formula, system, theory, remark, result
the reaction CH3* → CH2* + H* on Ir(111) precovered with 7.8 CH3 per nm², 1.03 nm² cell, r2SCAN+rVV10//rev-vdW-DF2, the same calculation in rev-vdW-DF2 missed its lab check on clean surfaces' barriers, "activation barrier relative to the adsorbed reactant 0.27 eV; change in transition-state energy from the clean surface, with both energies relative to the gas 0.99 eV"
Si3H8(ads) → SiH3SiH2(ads) + SiH3(ads) on Mo3Si(110) with Si termination, -, rev-vdW-DF2, this method missed its lab check; an earlier saddle may be higher; it probably has a faster way to split, activation barrier relative to the adsorbed reactant 0.46 eV; apparent activation energy relative to the gas-phase reactant -1.70 eV
scission of surface-bound CH3CC into surface-bound CH3C and a carbon adatom on Ru(10-11), -, r2SCAN+rVV10//rev-vdW-DF2, the same calculation in rev-vdW-DF2 missed its lab check, activation barrier relative to the adsorbed reactant 0.55 eV
forward step Ni(CH3C(O)CHC(CH2)O)* → Ni* + CH3C(O)CHC(CH2)O* on the mixed Ni/Si-terminated NiSi(111) surface, -, optB88-vdW//rev-vdW-DF2, the same calculation in rev-vdW-DF2 missed its lab check, activation barrier relative to the adsorbed reactant 0.75 eV
elementary step SiHCH2CHCH2* → CH2CHCH2* + SiH* on Si-terminated RhSi(011) in the MnP structure (b < a < c setting), -, rev-vdW-DF2, this method missed its lab check, activation barrier relative to the adsorbed reactant 0.45 eV
surface reaction SiH2F_ads → SiHF_ads + H_ads on single-crystal Mo(111), -, rev-vdW-DF2, this method missed its lab check, activation barrier relative to the adsorbed reactant 0.29 eV
surface reaction SiH2I_ads → SiHI_ads + H_ads on tetragonal MoSi2(110) terminated by both Mo and Si atoms, -, RPBE//rev-vdW-DF2, -, activation barrier relative to the adsorbed reactant 0.32 eV
decomposition CH2CH* → CH2C* + H* over Al-terminated γ-TiAl(110), -, r2SCAN+rVV10//rev-vdW-DF2, the same calculation in rev-vdW-DF2 missed its lab check; the slab's lower magnetic state isn't used, activation barrier relative to the adsorbed reactant 0.32 eV
"reaction CH3CO(a) → CH2CO(a) + H(a) on IrSi(011), Si termination, b < a < c axis convention", -, rev-vdW-DF2, this method missed its lab check, activation barrier relative to the adsorbed reactant 1.09 eV
CH2N(a) → HCN(a) + H(a) on the Al-terminated (100) face of RuAl, -, optB88-vdW//rev-vdW-DF2, the same calculation in rev-vdW-DF2 missed its lab check, activation barrier relative to the adsorbed reactant 1.83 eV
reaction Al(iPr-amd)I* → AlI* + iPr-amd* on Al/Co-terminated CoAl(110), "iPr-amd: N,N'-diisopropylacetamidinate", RPBE//rev-vdW-DF2, "a bond is so stretched that an adsorbate may be little more than its pieces; the program warned about an electronic state; the barrier may be far too high, as the path may not begin at the reactant's lowest pose", activation barrier relative to the adsorbed reactant 2.27 eV
elementary step RhCl(CO)2* → Rh(CO)2* + Cl* on B-covered Rh(111) with 23.8 preadsorbed B atoms per nm², 1.01 nm² cell, optB88-vdW//rev-vdW-DF2, "the same calculation in rev-vdW-DF2 missed its lab check on clean surfaces' barriers; the surface itself rearranges; an adsorbed state may be short-lived; it may split as it lands; the layer has a lower arrangement that the search missed; the barrier may be too high, as the path starts above the reactants' lowest state; the saddle has no imaginary mode on a rigid slab; the layer rearranges into a lower form than its reference", activation barrier relative to the adsorbed reactant 0.25 eV
surface reaction CH3CH2CH2CH_ads → CH3CH2CH2C_ads + H_ads on single-crystal Ni(111), -, rev-vdW-DF2, this method missed its lab check, activation barrier relative to the adsorbed reactant 0.16 eV
reaction Mo(N(CH3)2)4(NH)* → Mo(N(CH3)2)4* + NH* on Mo/N-terminated β-Mo2N(001), -, rev-vdW-DF2, this method missed its lab check, activation barrier relative to the adsorbed reactant 1.17 eV
the reaction CH3NH2* → CH2NH2* + H* on Al/Ni-terminated NiAl(110), -, RPBE//rev-vdW-DF2, -, activation barrier relative to the adsorbed reactant 1.64 eV; apparent activation energy relative to the gas-phase reactant 1.11 eV
SiCl2SiCl3(ads) → SiCl3(ads) + SiCl2(ads) on CoSi2(111) with Si termination, -, optB88-vdW//rev-vdW-DF2, the same calculation in rev-vdW-DF2 missed its lab check, activation barrier relative to the adsorbed reactant 0.58 eV